r2SCAN+rVV10 predicts that the band of the rock of CH3 bonded to Al (mixed with the Zn-O stretch of O bonded to Al and three Zn; Al-C stretch of CH3 bonded to Al; the 4th highest in wavenumber of 4 such; one mode per cell) at the reacting site before the step AlMe2* → AlMe* + Me* (earlier: AlMe3 monomer dissociates at its bond to Me) on bare amorphous InGaZnO4 (1.2 nm² cell) (remark: such values missed their lab check in r2SCAN+rVV10; one small patch, and a learned potential made the glass) has a wave number (harmonic) of 585 1/cm.